Calculated properties

Formula, Space group, Case, Theory, Unit-cell parameter a [Å], b lattice parameter [Å], Lattice parameter c [Å], Density [g/cm^3], Average distance from each atom to its closest neighbor [Å], Shortest Si–neighbor distance in the first coordination shell [Å]
Ni₄GeSi₃, #6, -0.8% (001) biaxial strain, DFT-PBE, 5.208, 3.348, 5.741, 6.497, 2.299, 2.276